Calculated properties

the Hf₂Ni₉Ge(011̄2) surface (#160) (NM calculation) was studied in r²SCAN, where its E_surf equals 2.2 J/m².
Within r²SCAN, WNiB (#189) is found to have an E_form of -0.3 eV atom⁻¹.
the Sb₅B₂₄O₂N₂₂Br₆F(001) surface (#1) was studied in r²SCAN+rVV10, where its E_surf equals 0.1 J/m².
arsenic(III) telluride (As₄Te₆) (#82) was studied in r²SCAN+D4, where its magnetic moment per atom equals 0.0 μB/atom.
Within DFT-LDA, CsRbAu₂ (#166) (compare: mixture) is found to have a V_LDA of 38.57 Å3/atom and an E_form calculated within the LDA of -0.046 eV atom⁻¹.
Within r²SCAN+DMFT at 600 K with a fixed double counting, Mo2CrB6 (R-3m) (double counting: fixed, bands: r2scan, kelvin: 600) is found to have a magnetic-ion contribution to the states at the poorer edge of the DMFT gap (0 if there is no gap or a wide band sets it) of 0.00 %.
Within r²SCAN+U, Ni₂FeF₇ (#18) is found to have an E_form of -2.4 eV atom⁻¹.
Within r²SCAN, the V₁₂Cu₃Ga₅N₄(32̄1̄2) surface (#146) is found to have an E_surf of 2.5 J/m².
PtSiS (#29) was studied in r²SCAN, where its average volume per atom equals 16 Å3/atom.
Within r²SCAN+U, Mg₂CoO₄ (#91) (remark: the magnetic order is undecided) is found to have a magnetic moment per atom of 0.1 μB/atom.
Within r²SCAN, Cu₄ZnO₃ (#166) is found to have an average volume per atom of 13 Å3/atom.
LaNiInRuO₆ (#7) was studied in r²SCAN+U, where its maximum atomic magnetic moment μ_max equals 1.66 μ_B, its saturation magnetisation μ_0M_s equals 0.00 T and its energy change from FM to the most stable non-FM ordering equals -26 meV per magnetic atom.
La₂TiAu₄O₂ (#123) was studied in r²SCAN, where its E_form equals -1.5 eV atom⁻¹.
Within r²SCAN, NiAlGe₂ (#164) is found to have an average volume per atom of 17 Å3/atom.
AgCuFeCrO₄ (#26) was studied in r²SCAN+U, where its E_form equals -1.5 eV atom⁻¹.
Within r²SCAN, aluminum(III) oxide (Al₂O₃) (#83) is found to have a bulk modulus B of 138 GPa. When Al2O3 (trigonal, R-3c) is measured, the bulk modulus is 253 GPa.